When the neutral In vacancy (site 2 of 2) in AgCuIn<sub>4</sub> [#69] (24-site supercell, all Δμ = 0 relative to the elemental phases) is calculated with AM05 (remark: doubtful: it includes the strain energy of another functional's geometry), the defect formation energy is 1.08 eV.
When Sc-site Ta in ScTiNi [#62] (1/8 substitution) is calculated with PET-MAD-S 1.6 (machine-learned potential), the substitution energy is 0.78 eV.
We ran PET-OMat-S (machine-learned potential) on a neutral Te antisite on the Se site in Pb<sub>6</sub>S<sub>3</sub>Se<sub>2</sub>Te [#164] (36-site supercell, all Δμ = 0 relative to the elemental phases) and found that its defect formation energy is 0.44 eV.
When a neutral Nb vacancy in NbAuAl [P-6m2] (36-atom cell, from the pure elements) is calculated with r2SCAN, the defect formation energy is 1.04 eV.
When KAuCdS<sub>2</sub> (010) [#13] (21.4 Å thin film) is calculated with SCAN+rVV10 (remark: doubtful: it includes the strain energy of another functional's geometry), the surface energy is 0.57 J/m2.
We ran r2SCAN on pinchite (Hg<sub>5</sub>O<sub>4</sub>Cl<sub>2</sub>) and found that its computed widest gap near the Fermi level is 0.597 eV and its computed gap between filled and empty levels is 0.597 eV.
When the (100) surface of YZn2Ga2 [I4/mmm] (6.1 Å film) is calculated with r2SCAN (remark: doubtful), the density of states within about 0.2 eV of the Fermi level is 0.487 states/eV per atom.
When MgLa<sub>2</sub> (001) [#63] (11.4 Å thin film) is calculated with SCAN+rVV10 (remark: doubtful: it includes the strain energy of another functional's geometry), the surface energy is 0.88 J/m2.